potassium promethium samarium telluride (K3Pm2SmTe6) (C2/m) was studied in r2SCAN+rVV10, where its conduction-band effective mass along b equals 0.41 mₑ, its a-axis electron effective mass equals 0.41 mₑ and its electron effective mass perpendicular to the ab plane equals 0.71 mₑ.